Compound	Case	Method	Remark	Transition level above valence band of monoclinic HfO2 (0/-1) [eV]
H interstitial (H_i) near the interface, m-HfO2(001) on a-SiO2	amorphous SiO2 layer, 0.5 Å away from interface 1, bonded to 1 oxygen when the charge is +1 and to 2 hafnium when it is -1	HISS	one site in one model; a metastable level in HSE06; the H stays a proton, with its electrons on the stack's own atoms; its depth differs with its charge; the same calculation in HSE06 missed its lab check	3.84